Calculated properties

[r²SCAN ΔSCF] amorphous InGaZnO4 of low density (5.24 g/cm³), metal with a share of the trapped electrons at interstitial H (charge -1; with two electrons trapped on metals) (remark: not checked against measurements; a learned potential made the glass; some sites may ionize in a larger cell; some sites aren't minima in HSE06; most sites include a lasting rearrangement of the glass; most sites are probably less stable than at charge +1): dispersion (1 s.d.) of indium 3d core-level shifts among the 35 such sites occupied by indium = 0.39 eV